First-principles data

With rev-vdW-DF2, we obtain for subsurface interstitial S under the Si-terminated CoSi2(111) surface (2.0 S atoms/nm², most stable site up to 2.58 Å deep) (remark: this method missed its lab check on pure metals; the thin clean slab is slightly more stable with its upper planes slid; metastable, as a structure with a displaced host atom lies over 1 eV lower) a sulfur absorption energy from H2S gas with release of H2 gas (positive = endothermic) of 3.15 eV and an energy relative to adsorbed S of 4.29 eV.

With BEEF-vdW on rescaled rev-vdW-DF2 geometries, we obtain for F absorbed interstitially just under the Si-terminated TaSi2(10-12) surface (1.0 F atoms/nm², lowest-energy site 2.15–4.3 Å below the surface) (remark: the same calculation in rev-vdW-DF2 missed its lab check on pure metals; a host atom moved far off its site) an absorption energy E_abs of F referenced to HF(g) − 1/2 H2(g) (negative when exothermic) of 2.70 eV and an energy relative to adsorbed F of 3.90 eV.

With RPBE on rescaled rev-vdW-DF2 geometries, we obtain for atomic nitrogen incorporated interstitially just below the (111)-oriented Cu surface (2.0 N/nm², most stable site at depth ≤ 2.15 Å) (remark: the same calculation in rev-vdW-DF2 missed its lab check on pure metals) a reaction energy ΔE for NH3(g) → absorbed N + 3/2 H2(g) (ΔE < 0 exothermic) of 2.90 eV and an energy relative to adsorbed N of 0.39 eV.

Calculations on B absorbed interstitially just under the Si-terminated (112) surface of MoSi2 (tetragonal) (1.2 B atoms/nm², lowest-energy site 2.15–4.3 Å below the surface) with RPBE on rescaled rev-vdW-DF2 geometries (remark: the same calculation in rev-vdW-DF2 missed its lab check on pure metals) yield a reaction energy ΔE for BH3(g) → absorbed B + 3/2 H2(g) (ΔE < 0 exothermic) of -0.07 eV and an energy relative to adsorbed B of -0.42 eV.

With BEEF-vdW on rescaled rev-vdW-DF2 geometries, we obtain for subsurface interstitial H under the ferromagnetic Ni(111) surface (2.1 H atoms/nm², lowest-energy site 2.15–4.3 Å below the surface) (remark: the same calculation in rev-vdW-DF2 missed its lab check on pure metals) a H solution energy relative to half a gas-phase H2 molecule (negative if exothermic) of 0.35 eV and an energy relative to adsorbed H of 0.68 eV.

Calculations on interstitial Cl in the subsurface of Ni/Si-terminated NiSi(010) (axes b < a < c, 1.7 Cl atoms/nm², most stable site 2.15 to 4.3 Å deep) with BEEF-vdW on rescaled rev-vdW-DF2 geometries (remark: the same calculation in rev-vdW-DF2 missed its lab check on pure metals; a host atom moved far off its site; metastable, as a structure with a displaced host atom lies over 1 eV lower) yield an absorption energy E_abs of Cl referenced to HCl(g) − 1/2 H2(g) (negative when exothermic) of 5.61 eV and an energy relative to adsorbed Cl of 6.87 eV.

With BEEF-vdW on rescaled rev-vdW-DF2 geometries, we obtain for atomic hydrogen incorporated interstitially just below the (100)-oriented Rh surface (1.7 H atoms/nm², lowest-energy site 2.15–4.3 Å below the surface) (remark: the same calculation in rev-vdW-DF2 missed its lab check on pure metals) a H solution energy relative to half a gas-phase H2 molecule (negative if exothermic) of 0.44 eV and an energy relative to adsorbed H of 0.75 eV.

With BEEF-vdW on rescaled rev-vdW-DF2 geometries, we obtain for subsurface interstitial N under the Al/Sc-terminated Al3Sc(111) surface (1.1 N atoms/nm², most stable site 2.15 to 4.3 Å deep) (remark: the same calculation in rev-vdW-DF2 missed its lab check on pure metals) a reaction energy ΔE for NH3(g) → absorbed N + 3/2 H2(g) (ΔE < 0 exothermic) of 0.09 eV and an energy relative to adsorbed N of 0.41 eV.

Calculations on subsurface interstitial C under the Ru/Si-terminated CsCl-type RuSi(110) surface (1.4 C atoms/nm², lowest-energy site 2.15–4.3 Å below the surface) with r2SCAN+rVV10 on rescaled rev-vdW-DF2 geometries (remark: the same calculation in rev-vdW-DF2 missed its lab check on pure metals) yield a C incorporation energy referenced to gaseous CH4 minus 2 H2 (negative means exothermic) of 3.78 eV and an energy relative to adsorbed C of 1.24 eV.

With RPBE on rescaled rev-vdW-DF2 geometries, we obtain for H absorbed interstitially just under the Si-terminated Mo3Si(110) surface (1.5 H/nm², most stable site at depth ≤ 2.15 Å) (remark: the same calculation in rev-vdW-DF2 missed its lab check on pure metals) a H solution energy relative to half a gas-phase H2 molecule (negative if exothermic) of 0.82 eV and an energy relative to adsorbed H of 0.77 eV.

With BEEF-vdW on rescaled rev-vdW-DF2 geometries, we obtain for atomic nitrogen incorporated interstitially just below the (111)-oriented Pt surface (2.1 N atoms/nm², lowest-energy site 2.15–4.3 Å below the surface) (remark: the same calculation in rev-vdW-DF2 missed its lab check on pure metals) a reaction energy ΔE for NH3(g) → absorbed N + 3/2 H2(g) (ΔE < 0 exothermic) of 2.70 eV and an energy relative to adsorbed N of 1.53 eV.

Calculations on atomic silicon incorporated interstitially just below the (110)-oriented Ta surface (1.6 Si atoms/nm², lowest-energy site 2.15–4.3 Å below the surface) with r2SCAN+rVV10 on rescaled rev-vdW-DF2 geometries (remark: the same calculation in rev-vdW-DF2 missed its lab check on pure metals; metastable, as a structure with a displaced host atom lies over 1 eV lower) yield an absorption energy (Si taken from solid Si, negative if exothermic) of 2.33 eV and an energy relative to adsorbed Si of 3.10 eV.

Calculations on atomic oxygen incorporated interstitially just below the (111)-oriented Pd surface (1.7 O/nm², most stable site at depth ≤ 2.15 Å) with RPBE on rescaled rev-vdW-DF2 geometries (remark: the same calculation in rev-vdW-DF2 missed its lab check on pure metals) yield an oxygen absorption energy from H2O gas with release of H2 gas (positive = endothermic) of 3.22 eV and an energy relative to adsorbed O of 1.93 eV.

Calculations on subsurface interstitial C under the Nb(110) surface (1.6 C atoms/nm², most stable site up to 2.15 Å deep) with BEEF-vdW on rescaled rev-vdW-DF2 geometries (remark: the same calculation in rev-vdW-DF2 missed its lab check on pure metals) yield a C incorporation energy referenced to gaseous CH4 minus 2 H2 (negative means exothermic) of 0.41 eV and an energy relative to adsorbed C of -0.02 eV.

Calculations on atomic phosphorus incorporated interstitially just below the (0001)-oriented Ru surface (1.7 P atoms/nm², lowest-energy site 2.15–4.3 Å below the surface) with rev-vdW-DF2 (remark: this method missed its lab check on pure metals) yield a reaction energy ΔE for PH3(g) → absorbed P + 3/2 H2(g) (ΔE < 0 exothermic) of 3.45 eV and an energy relative to adsorbed P of 5.70 eV.

Calculations on Cl absorbed interstitially just under the Al-terminated Al3Ta(110) surface (1.4 Cl atoms/nm², lowest-energy site 2.15–5 Å below the surface) with BEEF-vdW on rescaled rev-vdW-DF2 geometries (remark: the same calculation in rev-vdW-DF2 missed its lab check on pure metals; metastable, as a structure with a displaced host atom lies over 1 eV lower) yield an absorption energy E_abs of Cl referenced to HCl(g) − 1/2 H2(g) (negative when exothermic) of 5.63 eV and an energy relative to adsorbed Cl of 7.16 eV.

Calculations on subsurface interstitial H under the ferromagnetic Co(0001) surface (2.1 H atoms/nm², most stable site up to 2.15 Å deep) with r2SCAN+rVV10 on rescaled rev-vdW-DF2 geometries (remark: the same calculation in rev-vdW-DF2 missed its lab check on pure metals) yield a H solution energy relative to half a gas-phase H2 molecule (negative if exothermic) of 0.30 eV and an energy relative to adsorbed H of 0.90 eV.

Calculations on atomic nitrogen incorporated interstitially just below the (100)-oriented Ir surface (1.7 N atoms/nm², lowest-energy site 2.15–4.3 Å below the surface) with BEEF-vdW on rescaled rev-vdW-DF2 geometries (remark: the same calculation in rev-vdW-DF2 missed its lab check on pure metals; the real surface reconstructs, unlike this one) yield a reaction energy ΔE for NH3(g) → absorbed N + 3/2 H2(g) (ΔE < 0 exothermic) of 3.73 eV and an energy relative to adsorbed N of 2.85 eV.

With r2SCAN+rVV10 on rescaled rev-vdW-DF2 geometries, we obtain for subsurface interstitial O under the Al-terminated γ-TiAl(110) surface (indices of the four-atom cell, 1.5 O atoms/nm², most stable site up to 2.15 Å deep) (remark: the same calculation in rev-vdW-DF2 missed its lab check on pure metals; the slab may have a lower magnetic state) an oxygen absorption energy from H2O gas with release of H2 gas (positive = endothermic) of -1.41 eV and an energy relative to adsorbed O of 0.65 eV.

Calculations on atomic phosphorus incorporated interstitially just below the (110)-oriented W surface (1.8 P atoms/nm², lowest-energy site 2.15–4.3 Å below the surface) with rev-vdW-DF2 (remark: this method missed its lab check on pure metals) yield a reaction energy ΔE for PH3(g) → absorbed P + 3/2 H2(g) (ΔE < 0 exothermic) of 5.76 eV and an energy relative to adsorbed P of 8.40 eV.

With r2SCAN+rVV10 on rescaled rev-vdW-DF2 geometries, we obtain for Si-terminated C54-TiSi2(111) with subsurface interstitial P (axes a < b < c, 1.5 P atoms/nm², most stable site up to 2.15 Å deep) (remark: the same calculation in rev-vdW-DF2 missed its lab check on pure metals; the clean surface is partly reconstructed; a host atom moved far off its site; metastable, as a structure with a displaced host atom lies over 1 eV lower) a reaction energy ΔE for PH3(g) → absorbed P + 3/2 H2(g) (ΔE < 0 exothermic) of 1.56 eV and an energy relative to adsorbed P of 2.32 eV.